Computed values

monoclinic HfO2, W_Hf defect, total spin moment of 2 μB in the 0 charge state and 3 μB in the -1 charge state
functional: HISS
remark: a lower electronic state was found; such values missed their lab check
optical ionization energy (vertical) for electron detrapping from charge -1: 2.56 eV

beta-Si3N4, P_Si defect, total spin moment of 0 μB in the +1 charge state and 1 μB in the 0 charge state
functional: HISS
remark: one charge is never the lowest (negative U); such values missed their lab check
optical ionization energy (vertical) for electron detrapping from charge 0: 3.37 eV
vertical transition energy for radiative hole capture, initial charge state 0: 3.25 eV